Computed values

rev-vdW-DF2 gives the reaction AlH(CH3)2Cl* → Al(CH3)2Cl* + H* on Al/Sc-terminated Al3Sc(111) (remark: this method puts whole depositions too far uphill) a reaction energy (each species adsorbed separately) of -0.24 eV.